First-principles data

Compound	Symmetry	System	Method	Remark	Result
monoclinic Al₅Ru₃Mo₃	#8	-1.2% biaxial strain in the (001) plane	DFT (PBEsol)	-	longest Ru bond length in the first coordination shell 2.810 Å; strain component in the direction normal to (001) 1.282 %
löllingite-type RuAs₂	-	+0.5% uniaxial strain along [010]	DFT (PBEsol)	-	longest Ru bond length in the first coordination shell 2.470 Å
monoclinic NiRu₃Si₄	#6	-1.2% biaxial strain in the (100) plane	DFT (PBEsol)	-	longest Ru bond length in the first coordination shell 2.464 Å; strain component in the direction normal to (100) 1.016 %
monoclinic RuLa₂LiO₆	#14	+0.75% uniaxial strain along [010]	DFT (PBE)	not the ground state	longest Ru bond length in the first coordination shell 1.981 Å; average lateral strain -0.211 %
monoclinic Ru₅GeSi₂	#10	-2% biaxial strain in the (100) plane	DFT (PBE)	-	longest Ru bond length in the first coordination shell 3.093 Å; strain component in the direction normal to (100) 2.861 %
RuCo2NiSi8	C2/m	+1% biaxial strain in the (010) plane	DFT (PBE)	-	longest Ru bond length in the first coordination shell 2.475 Å; strain component in the direction normal to (010) -1.125 %
Ta3W2Ru5	P2/m	-1% biaxial strain in the (001) plane	DFT (PBE)	-	longest Ru bond length in the first coordination shell 3.182 Å; strain component in the direction normal to (001) 1.104 %
monoclinic Ir₅Ru	#12	-1.2% uniaxial strain along [001]	DFT (r2SCAN)	-	longest Ru bond length in the first coordination shell 2.727 Å; average lateral strain 0.274 %
TiNbRu2	Pmma	-	DFT (PBE)	-	longest Ru bond length in the first coordination shell 3.088 Å
orthorhombic Ru₂AsS	#25	at 10 GPa	DFT (LDA)	-	longest Ru bond length in the first coordination shell 2.884 Å; volume change -4.724 %
orthorhombic Ru₃VZr₂Si₃	#38	+1.2% biaxial strain in the (001) plane	DFT (PBE)	-	longest Ru bond length in the first coordination shell 3.059 Å; strain component in the direction normal to (001) -0.915 %
monoclinic NiCoRu	#12	+1.5% uniaxial strain along [010]	DFT (r2SCAN)	-	longest Ru bond length in the first coordination shell 2.697 Å
orthorhombic NbRuO₄	#65	-1.2% biaxial strain in the (001) plane	DFT (PBE)	-	longest Ru bond length in the first coordination shell 2.032 Å; strain component in the direction normal to (001) 1.629 %
monoclinic PtRuNa₄Sb₄	#12	+2.25% uniaxial strain along [010], other dimensions held	DFT (r2SCAN)	doubtful	longest Ru bond length in the first coordination shell 3.055 Å
monoclinic Ni₂RuTiSi₈	#10	at 4 GPa	DFT (r2SCAN)	-	longest Ru bond length in the first coordination shell 2.654 Å; volume change -2.428 %
monoclinic Ni₃PdRu₄Si₄	#6	+0.5% uniaxial strain along [010]	DFT (r2SCAN)	-	longest Ru bond length in the first coordination shell 2.932 Å; average lateral strain -0.171 %
Zr4RuPt3Si4	Pm	+1% uniaxial strain along [010]	DFT (PBE)	-	longest Ru bond length in the first coordination shell 2.484 Å; average lateral strain -0.313 %
PbBi2RuO6	Pmm2	at 12 GPa	DFT (r2SCAN)	-	longest Ru bond length in the first coordination shell 1.982 Å; volume change -15.19 %
orthorhombic IrRu₃	#44	+0.8% biaxial strain in the (100) plane	DFT (PBEsol)	-	longest Ru bond length in the first coordination shell 2.715 Å; strain component in the direction normal to (100) -0.479 %
orthorhombic AlCuRu	#69	+0.8% uniaxial strain along [001]	DFT (PBEsol)	-	longest Ru bond length in the first coordination shell 2.932 Å; average lateral strain -0.253 %
RuB2	Pmmn	+0.8% biaxial strain in the (001) plane	DFT (r2SCAN)	-	longest Ru bond length in the first coordination shell 2.271 Å; strain component in the direction normal to (001) -0.316 %
orthorhombic MnRuO₄	#47	-2% biaxial strain in the (001) plane	DFT (PBEsol)	-	longest Ru bond length in the first coordination shell 1.938 Å; strain component in the direction normal to (001) 1.151 %
orthorhombic Ru₃PbO₈	#65	-1% biaxial strain in the (001) plane	DFT (PBE)	-	longest Ru bond length in the first coordination shell 2.024 Å; strain component in the direction normal to (001) 0.841 %
Ta4Ru2N3	C2/m	+1.5% biaxial strain in the (001) plane	DFT (r2SCAN)	-	longest Ru bond length in the first coordination shell 2.243 Å; strain component in the direction normal to (001) -1.435 %